Computed values

## tetragonal TaMnAl2 in P4mm, no. 99
r2SCAN results
atomic volume: 14.4 Å³ per atom

## MgHfAuZn in F-43m
r2SCAN results
electronic density of states N(E_F) with SO coupling: 0.35 per eV per atom

## Ce2Ti2O5Se2 in I4/mmm
r2SCAN results
magnetic moment per atom: 0.16 μB per atom

## monoclinic Pb3SbCl3 in P2_1/m, no. 11
r2SCAN+rVV10 results
average Bader volume per Pb atom: 27.7 Å^3
average Bader volume per Sb atom: 37.2 Å^3
average Bader volume per Cl atom: 31.7 Å^3

## triclinic NiP2TeO8 in P-1, no. 2
r2SCAN+U results
second-order elastic constant C11: 66.0 GPa
second-order elastic constant C12: -3.5 GPa
second-order elastic constant C13: 17.9 GPa
second-order elastic constant C22: 30.2 GPa
second-order elastic constant C23: 10.5 GPa
second-order elastic constant C33: 93.5 GPa

## tetragonal Sr2Ir4Ga3Ge in P-4m2, no. 115
r2SCAN results
V_zz at the Sr nucleus: -0.40 ×10²¹ V/m²
η of the EFG at Sr: 0.28
Sr quadrupolar coupling constant C_Q (absolute value): 2.91 MHz
highest ν_NQR(Sr): 0.482 MHz
V_zz at the Ge nucleus: -3.08 ×10²¹ V/m²
η of the EFG at Ge: 0.00

## monoclinic Cs2Ca3Br8 in C2/m, no. 12
r2SCAN+rVV10 results
shortest Ca–Br bond length: 2.86 Å
shortest Cs–Br bond length: 3.52 Å

## hexagonal Mg15Zn in P-6m2, no. 187
r2SCAN results
second-order elastic constant C11: 73.6 GPa
second-order elastic constant C12: 28.8 GPa
second-order elastic constant C13: 20.0 GPa
second-order elastic constant C33: 83.2 GPa
second-order elastic constant C44: 21.7 GPa